Hf4Ta4Te3Se (space group #107) was studied in r2SCAN+SOC (remark: doubtful: it includes the strain energy of another functional's geometry), where its ΔH_mix relative to HfTaSe (P4/nmm) and HfTaTe (P4/nmm) equals 1.396 meV atom⁻¹.